Calculated properties

When gaseous SiMeF (name: fluoro(methyl)silicon) is calculated with binary-encounter-Bethe (BEB) theory on G0W0 levels//ωB97X-D3(BJ) (remark: not checked against measurements), the total ionisation cross section σ$_{ion}$ for 70 eV electrons is 7.46 Å², the total ionisation cross section σ$_{ion}$ for 100 eV electrons is 7.30 Å², the total ionisation cross section σ$_{ion}$ for 200 eV electrons is 5.87 Å², the total ionisation cross section σ$_{ion}$ for 500 eV electrons is 3.49 Å² and the total ionisation cross section σ$_{ion}$ for 1000 eV electrons is 2.13 Å².